First-principles data

The (010) surface of Pb5SSe2Te2 (C2/m) (4.4 Å film) was studied in HSEsol, where its electron affinity equals 3.20 eV.